Simulation summary

wurtzite SiC, (10-10) face, hydrogen-terminated film, 13.4 Å thick by PBEsol+D3(BJ) (remark: doubtful: it includes the strain energy of another functional's geometry) => excess energy per unit surface area vs. the bulk and free H2 molecules 0.336 J/m2
wurtzite SiGe [P63mc], (11-20) surface, 9.9 Å film, hydrogen-capped by PBEsol (remark: doubtful: it includes the strain energy of another functional's geometry) => excess energy per unit surface area vs. the bulk and free H2 molecules 0.264 J/m2
4H-Ge, (0001) face, hydrogen-terminated film, 20.0 Å thick by LDA => excess energy per unit surface area vs. the bulk and free H2 molecules 0.148 J/m2